Simulation summary

Crystal & Symmetry & System & Method & Formation enthalpy [eV] \\
\hline
Y$_5$AuSe$_4$ & I4/m & neutral v$_{Se}$, Se-rich & r2SCAN meta-GGA & 4.74 \\
MnWO4 & No. 13 & neutral Mn vacancy, Mn-rich & r2SCAN+U & 5.27 \\